crystal	space group	theory	remark	formation energy from the elements [eV atom⁻¹]
Fe2InTaO6	R3	LDA	doubtful: it includes the strain energy of another functional's geometry	-1.96
Pt$_{2}$Sn$_{2}$Y	I4/mmm, tetragonal	PBEsol	-	-0.65
Ag$_{2}$BaF$_{8}$Ir	P2/m, monoclinic	SevenNet-0 (machine-learned potential)	-	-1.90
CoRe$_{3}$	P6$_{3}$/mmc, hexagonal	r2SCAN	-	-0.01
BaCuPSe$_{4}$	I$\bar{4}$, tetragonal	r2SCAN	-	-0.80
C$_{7}$H$_{6}$N$_{4}$O	P$\bar{1}$, triclinic	rVV10	doubtful: the cell isn't fully relaxed	0.04
B2Al4As5P	P3m1	SevenNet-l3i5 (machine-learned potential)	-	-0.20
HfLiPd$_{2}$	Fm$\bar{3}$m, cubic	SevenNet-0 (machine-learned potential)	-	-0.61